Calculated properties

When a 2D sheet of NiTe (bilayer, parallel stacking, Te above subsurface Te) is calculated with r2SCAN+D3(BJ), the mean density of states in a window of roughly ±0.2 eV centred on EF is 0.731 states/eV per atom and the interlayer binding energy of the bilayer is 0.611 J/m². We ran r2SCAN meta-GGA on NiPt2PdGe2 (P3m1) and found that its a is 4.009 Å, its lattice constant c is 6.500 Å, its theoretical density is 12.86 g cm⁻³, its average distance from each atom to its closest neighbor is 2.453 Å and its mean interatomic distance between germanium and its 7 nearest neighbouring atoms is 2.477 Å. We ran rev-vdW-DF2 on Sn2Hf2S7Te (Cm) and found that its mean density of states in a window of roughly ±0.4 eV centred on EF is 0.145 states/eV per atom. When Al2NiSc (Cmcm) is calculated with r2SCAN meta-GGA, the a is 3.987 Å, the unit cell dimension b is 9.516 Å, the lattice constant c is 6.652 Å, the theoretical density is 4.148 g cm⁻³, the average distance from each atom to its closest neighbor is 2.467 Å and the mean interatomic distance between scandium and its 13 nearest neighbouring atoms is 2.986 Å. When Al6N3P2As (Pm) is calculated with SevenNet-0 (machine-learned potential), the Debye temperature (elastic) is 470.9 K. When BaSrMg2O8 (C2) (2 + 2 superlattice) is calculated with r2SCAN meta-GGA, the formation enthalpy is -1.83 eV atom⁻¹. When Fe2CoMn (P4/mmm) (periodic 4/4 multilayer) is calculated with r2SCAN meta-GGA, the mean density of states in a window of roughly ±0.4 eV centred on EF is 0.597 states/eV per atom, the DOS spin polarization near EF is 33.08 % and the highest spin moment of any atom is 2.968 μ_B. When PtSe2 (R-3m) is calculated with HSE06 hybrid DFT, the theoretical energy gap is 0.81 eV. Experimentally, PtSe2 (1T, P-3m1) has a band gap of 0.62 eV (film, bilayer, scanning tunneling spectroscopy). When FeRhZr4 (I422) is calculated with PET-OMat-S (machine-learned potential), the formation enthalpy is -0.34 eV atom⁻¹. When NbPtGe (Pnma) is calculated with DFT (PBEsol), the mean density of states in a window of roughly ±0.4 eV centred on EF is 0.636 states/eV per atom. We ran DFT-LDA on CaGeN (P4/nmm) and found that its formation enthalpy is -0.90 eV atom⁻¹. We ran r2SCAN meta-GGA on Zn2SnPbPBi2Sb (P1) (1 + 1 superlattice) and found that its mean density of states in a window of roughly ±0.4 eV centred on EF is 0.128 states/eV per atom.